First-principles data

SnGa₄Pd₃Ca₂ (P-4m2) by r2SCAN meta-GGA -> ħω_p (intraband, unscreened) 5.19 eV, lowest principal unscreened plasma frequency 3.07 eV, lowest plasmon energy 12.89 eV, LSPR quality factor −ε′/ε″ (λ = 633 nm) 0.97, solar energy absorption of an opaque layer 32 %, luminous transmittance of a 10 nm thick film 40 %
Ga₃Ta₅B (P6₃/mcm) by r2SCAN meta-GGA -> ħω_p (intraband, unscreened) 2.86 eV, lowest principal unscreened plasma frequency 2.55 eV, lowest plasmon energy 19.96 eV, solar energy absorption of an opaque layer 46 %, luminous transmittance of a 10 nm thick film 19 %, width of the hyperbolic frequency range 0.00 eV
GaPd₅As (P4/mmm) by r2SCAN meta-GGA -> ħω_p (intraband, unscreened) 3.09 eV, lowest principal unscreened plasma frequency 2.97 eV, LSPR quality factor −ε′/ε″ (λ = 633 nm) 0.30, solar energy absorption of an opaque layer 36 %, luminous transmittance of a 10 nm thick film 18 %, width of the hyperbolic frequency range 0.00 eV
ZrSnS2 (P63/mmc) by r2SCAN meta-GGA -> ħω_p (intraband, unscreened) 4.05 eV, lowest principal unscreened plasma frequency 2.27 eV, lowest plasmon energy 18.48 eV, solar energy absorption of an opaque layer 53 %, luminous transmittance of a 10 nm thick film 50 %, width of the hyperbolic frequency range 0.00 eV
Ba₄Sb₃ (I-43d) by r2SCAN+rVV10 -> ħω_p (intraband, unscreened) 1.48 eV, lowest plasmon energy 9.85 eV, solar energy absorption of an opaque layer 70 %, luminous transmittance of a 10 nm thick film 43 %, mean imaginary dielectric constant ε₂ due to interband transitions at wavelengths of 800 to 2500 nm 6.1
HfPd6Sn (P4/mmm) by r2SCAN meta-GGA -> ħω_p (intraband, unscreened) 3.21 eV, lowest principal unscreened plasma frequency 3.02 eV, solar energy absorption of an opaque layer 41 %, luminous transmittance of a 10 nm thick film 14 %, width of the hyperbolic frequency range 0.00 eV, mean imaginary dielectric constant ε₂ due to interband transitions at wavelengths of 800 to 2500 nm 30
Ga₂Ru₂SrC (P4/mmm) by r2SCAN meta-GGA -> ħω_p (intraband, unscreened) 3.30 eV, lowest principal unscreened plasma frequency 3.14 eV, lowest plasmon energy 15.14 eV, LSPR quality factor −ε′/ε″ (λ = 633 nm) 0.03, solar energy absorption of an opaque layer 48 %, luminous transmittance of a 10 nm thick film 30 %
Cu2IrS4 (Imma) by r2SCAN meta-GGA -> ħω_p (intraband, unscreened) 2.15 eV, lowest principal unscreened plasma frequency 1.83 eV, lowest plasmon energy 21.13 eV, solar energy absorption of an opaque layer 57 %, luminous transmittance of a 10 nm thick film 49 %, width of the hyperbolic frequency range 0.00 eV
Y2Ag15Zn2 (R-3m) by r2SCAN meta-GGA -> ħω_p (intraband, unscreened) 4.59 eV, lowest principal unscreened plasma frequency 4.46 eV, lowest plasmon energy 7.99 eV, LSPR quality factor −ε′/ε″ (λ = 633 nm) 1.9, solar energy absorption of an opaque layer 21 %, luminous transmittance of a 10 nm thick film 43 %
PdSr (P6₃/mmc) by r2SCAN meta-GGA -> ħω_p (intraband, unscreened) 3.16 eV, lowest principal unscreened plasma frequency 2.51 eV, lowest plasmon energy 5.99 eV, solar energy absorption of an opaque layer 51 %, luminous transmittance of a 10 nm thick film 44 %, width of the hyperbolic frequency range 0.00 eV
Ag₂PdCa (Cmcm) by r2SCAN meta-GGA -> ħω_p (intraband, unscreened) 4.73 eV, lowest principal unscreened plasma frequency 4.24 eV, lowest plasmon energy 7.53 eV, LSPR quality factor −ε′/ε″ (λ = 633 nm) 0.73, solar energy absorption of an opaque layer 36 %, luminous transmittance of a 10 nm thick film 44 %
HoNiSn (P-62m) by r2SCAN meta-GGA -> ħω_p (intraband, unscreened) 2.96 eV, lowest principal unscreened plasma frequency 2.47 eV, lowest plasmon energy 14.77 eV, solar energy absorption of an opaque layer 46 %, luminous transmittance of a 10 nm thick film 27 %, width of the hyperbolic frequency range 0.00 eV
Zn₈Au (I4/mmm) by r2SCAN meta-GGA -> ħω_p (intraband, unscreened) 8.91 eV, lowest principal unscreened plasma frequency 8.51 eV, lowest plasmon energy 11.57 eV, LSPR quality factor −ε′/ε″ (λ = 633 nm) 3.0, solar energy absorption of an opaque layer 11 %, luminous transmittance of a 10 nm thick film 20 %
CrMn5Co2 (I4/mmm) by r2SCAN meta-GGA -> ħω_p (intraband, unscreened) 2.80 eV, lowest principal unscreened plasma frequency 2.73 eV, lowest plasmon energy 14.76 eV, solar energy absorption of an opaque layer 45 %, luminous transmittance of a 10 nm thick film 18 %, width of the hyperbolic frequency range 0.00 eV
Zn₂AgLa (Pnma) by r2SCAN meta-GGA -> ħω_p (intraband, unscreened) 2.99 eV, lowest principal unscreened plasma frequency 2.75 eV, lowest plasmon energy 11.86 eV, LSPR quality factor −ε′/ε″ (λ = 633 nm) 0.27, solar energy absorption of an opaque layer 36 %, luminous transmittance of a 10 nm thick film 23 %
HfPdAs (I4/mmm) by r2SCAN meta-GGA -> ħω_p (intraband, unscreened) 3.58 eV, lowest principal unscreened plasma frequency 3.47 eV, lowest plasmon energy 18.26 eV, solar energy absorption of an opaque layer 47 %, luminous transmittance of a 10 nm thick film 22 %, width of the hyperbolic frequency range 0.00 eV
GaNbZr₂ (P4/mmm) by r2SCAN meta-GGA -> ħω_p (intraband, unscreened) 3.90 eV, lowest principal unscreened plasma frequency 3.52 eV, lowest plasmon energy 16.89 eV, LSPR quality factor −ε′/ε″ (λ = 633 nm) 0.08, solar energy absorption of an opaque layer 39 %, luminous transmittance of a 10 nm thick film 19 %
Al₂Au₃Mg (P4/mmm) by r2SCAN meta-GGA -> ħω_p (intraband, unscreened) 8.22 eV, lowest principal unscreened plasma frequency 7.54 eV, lowest plasmon energy 15.98 eV, LSPR quality factor −ε′/ε″ (λ = 633 nm) 1.3, solar energy absorption of an opaque layer 17 %, luminous transmittance of a 10 nm thick film 18 %
GaIn₂Au₅ (P1) by r2SCAN meta-GGA -> ħω_p (intraband, unscreened) 6.16 eV, lowest principal unscreened plasma frequency 5.73 eV, lowest plasmon energy 10.63 eV, LSPR quality factor −ε′/ε″ (λ = 633 nm) 1.0, solar energy absorption of an opaque layer 23 %, luminous transmittance of a 10 nm thick film 20 %
In₂AuMg₆ (P-62m) by r2SCAN meta-GGA -> ħω_p (intraband, unscreened) 5.37 eV, lowest principal unscreened plasma frequency 4.85 eV, lowest plasmon energy 10.74 eV, LSPR quality factor −ε′/ε″ (λ = 633 nm) 0.94, solar energy absorption of an opaque layer 23 %, luminous transmittance of a 10 nm thick film 15 %
YRhPt2Si2 (P-3m1) by r2SCAN meta-GGA -> ħω_p (intraband, unscreened) 5.19 eV, lowest principal unscreened plasma frequency 2.18 eV, lowest plasmon energy 18.11 eV, LSPR quality factor −ε′/ε″ (λ = 633 nm) 0.37, solar energy absorption of an opaque layer 42 %, luminous transmittance of a 10 nm thick film 35 %
Ag2Zn (C2/m) by r2SCAN meta-GGA -> ħω_p (intraband, unscreened) 8.10 eV, lowest principal unscreened plasma frequency 7.77 eV, LSPR quality factor −ε′/ε″ (λ = 633 nm) 3.4, solar energy absorption of an opaque layer 15 %, luminous transmittance of a 10 nm thick film 43 %, width of the hyperbolic frequency range 0.00 eV
Al₅InSr₃Ba₂ (P-6m2) by r2SCAN meta-GGA -> ħω_p (intraband, unscreened) 2.34 eV, lowest principal unscreened plasma frequency 2.17 eV, lowest plasmon energy 10.57 eV, solar energy absorption of an opaque layer 46 %, luminous transmittance of a 10 nm thick film 28 %, width of the hyperbolic frequency range 0.00 eV
Zn₄Pt₂LaCa (Amm2) by r2SCAN meta-GGA -> ħω_p (intraband, unscreened) 4.07 eV, lowest principal unscreened plasma frequency 2.53 eV, lowest plasmon energy 12.22 eV, LSPR quality factor −ε′/ε″ (λ = 633 nm) 0.27, solar energy absorption of an opaque layer 38 %, luminous transmittance of a 10 nm thick film 29 %